Computed values

Ti3ZnAl2(1 0 1) surface (P4/mmm, No. 123), 10.8 Å film | vdW-DF2 | density of states within about 0.2 eV of the Fermi energy: 1.071 states/eV per atom
ordered W0.4Mo0.6S0.4Se1.6 (Cm, No. 8), nanosheet, 2 layers | rVV10 | electron effective mass: 0.61 m_0
Au6CuInSn8 (P-3m1), Bi substituting for Sn (site 2 of 4), 1 in 24 | r²SCAN+SOC (remark: doubtful: it includes the strain energy of another functional's geometry) | energy of substitution: 0.5 eV
NiTa2Se6, nanosheet | MS0 | workfunction: 5.2 eV
BaCuAs (P63/mmc, No. 194), neutral interstitial F atom (F_i), 24-atom cell, from the pure elements | r²SCAN+SOC | ΔEf: -4.0 eV
TiMnSb (P4/nmm, No. 129) | BLYP | density of states within about 0.2 eV of the Fermi energy: 0.552 states/eV per atom
HCrO2 (Pc, No. 7), substitutional Mn on the Cr site (Mn_Cr), 1 in 12 | PBEsol | theoretical widest gap in the density of states around EF: 0.385 eV | theoretical occupied-unoccupied gap: 0.187 eV; vs measured: HCrO2 (phase not stated): optical gap 3.0 eV (n-type inner layer of passive film on Cr, pH 8.5 buffer, photocurrent spectroscopy)
In3GaAl3As7 (Imm2), neutral As vacancy (site 3 of 7), 28-atom cell, from the pure elements | PET-OMAD-S (machine-learned potential) | ΔEf: 2.6 eV
PdNi2(10-10) surface (P-3m1, No. 164), 4.5 Å film | vdW-DF2 | workfunction: 5.3 eV
In2GaP3 (R3, No. 146), neutral P antisite on the Ga site (P_Ga) (site 2 of 2), 24-atom cell, from the pure elements | SevenNet-0 (machine-learned potential) | ΔEf: 1.3 eV
ordered Cs1.5Rb0.5Te (P-4m2, No. 115), neutral Cs vacancy (V_Cs) (site 2 of 3), 24-atom cell, from the pure elements | PBEsol | ΔEf: 2.6 eV
LaScHfPt2 (I-4m2) | PET-OMat-S (machine-learned potential) | second-order elastic constant C44: 16.14 GPa | polycrystalline Poisson's ratio ν (Hill average): 0.394
CdZn2STe2 (Imm2) | Stillinger-Weber (force field) (remark: without LO-TO splitting) | ω_max(Γ): 410 cm⁻¹
CaMgAgGa(1 1 0) surface (F-43m, No. 216), 4.9 Å film | r2SCAN | mean nearest-neighbor separation: 2.845 angstrom | extent of the slab's atomic coordinates along the surface normal: 3.371 angstrom | minimum nearest-neighbour distance: 2.798 angstrom
Sr2PdIn2Sn4(1 0 1) surface (I4/mmm, No. 139), 5.7 Å film | HSE06 | density of states within about 0.2 eV of the Fermi energy: 0.318 states/eV per atom
LaRh4Sn6 (I-42m), (001) surface, 4.8 Å film | HSE06 | theoretical electronic band gap: 0.0 eV